When a freestanding (011)-oriented ZrO2 thin film 6 cation layers thick, cut from the ferroelectric orthorhombic Pca2_1 phase (polar axis: c, supercell: 1×2, negative-to-positive face transfer: 1 O²⁻ per 76 Å²) is calculated with r2SCAN+rVV10 (remark: not checked against measurements), the effective coordination number in cation layer 1, counted from the positively polarized surface is 5.2, the effective coordination number in cation layer 2, counted from the positively polarized surface is 6.7, the effective coordination number in cation layer 3, counted from the positively polarized surface is 6.7, the effective coordination number in cation layer 4, counted from the positively polarized surface is 6.2, the effective coordination number in cation layer 5, counted from the positively polarized surface is 6.4 and the effective coordination number in cation layer 6, counted from the positively polarized surface is 5.0.
We ran r2SCAN+rVV10 on a free-standing (112) film of 8 cation layers cut from tetragonal (P42/nmc) HfO2 (indexed on a 3.6 × 3.6 × 5.2 Å cell, with 3 × (O added as a peroxide) on each face per 36 Å² cell) (remark: not checked against measurements; it may have no barrier to the lower form; only metastable) and found that its effective coordination number in cation layer 1 from the surface, averaged over both faces is 7.0, its effective coordination number in cation layer 2 from the surface, averaged over both faces is 6.5, its effective coordination number in cation layer 3 from the surface, averaged over both faces is 7.4 and its effective coordination number in cation layer 4 from the surface, averaged over both faces is 6.4.
When a freestanding (001)-oriented Hf0.5Zr0.5O2 thin film 6 cation layers thick, cut from the ferroelectric orthorhombic Pca2_1 phase (polar axis c, Hf and Zr in alternate planes, at +3% biaxial strain, bare, faces named by its polarization as cut) is calculated with r2SCAN+rVV10 (remark: not checked against measurements; the film left that phase as it relaxed, and what it became depends on the search), the effective coordination number in cation layer 1, counted from the positively polarized surface is 5.1, the effective coordination number in cation layer 2, counted from the positively polarized surface is 6.6, the effective coordination number in cation layer 3, counted from the positively polarized surface is 6.7, the effective coordination number in cation layer 4, counted from the positively polarized surface is 6.7, the effective coordination number in cation layer 5, counted from the positively polarized surface is 6.6 and the effective coordination number in cation layer 6, counted from the positively polarized surface is 5.1.